compound & space group & functional & calculated energy band gap [eV] \\
\hline
TlCdAsCl$_6$ & P312, no. 149 & DD-PBE0 & 4.59 \\
Li2CrOBr5 & Cm & r2SCAN & 1.09 \\
Cd$_2$HgSeTe$_2$ & Cm, no. 8 & HSE06 & 0.84 \\
Nb$_3$Mo$_2$ intermetallic & I4/mmm, no. 139 & HSE06 & 0.00 \\